With vdW-DF-C09, we obtain for titanium mononitride (No. 225) (at the lattice parameters of TiC) a calculated band gap of 0.0 eV. As measured, unstrained TiN (rock-salt (B1), Fm-3m) has a band gap of 0 eV (a metal, no gap).

With HSE06@PBE, we obtain for half-Heusler LiZnAs (F-43m) (at 4 GPa) a calculated band gap of 1.6 eV. Experimentally, LiZnAs (F-43m) at ambient pressure has a band gap of 1.5 eV (direct).

Calculations on LaP2Sc (No. 123) with PBEsol yield a longitudinal speed of sound in a polycrystal of 5.792 km/s, a transverse speed of sound in a polycrystal of 3.371 km/s and an elastic Debye temperature of 392.9 K.

Calculations on rock salt hafnium monocarbide (No. 225) (biaxial ε_∥ = +1%, (001) plane) with PBEsol yield a resistivity times mean free path, ρλ (along c) of 28.64 10⁻¹⁶ Ω m², an energy relative to the unstrained cell of 4.400 meV/atom and a mean in-plane stress, positive in tension of 5.644 GPa.